Task: estimate the DFT-HSE06 result for BaAg2Pd [Cmcm].
Answer: density of states within about 0.2 eV of the Fermi level 0.273 states/eV per atom

Q: What does optB86b-vdW give for tetragonal AlIr₂Mn₂Ti₂Ge [P4̄m2]?
A: The density of states within about 0.2 eV of the Fermi level is 0.709 states/eV per atom, the spin polarisation near the Fermi level is -48.14 % and the largest spin moment on one atom is 0.404 μB.